Simulation summary

## monoclinic Al₄NP₂As in #8, using the Ga₄NP₂As cell parameters
GFN1-xTB (tight binding) results
remark: without LO-TO splitting
highest Γ-point phonon frequency: 421 1/cm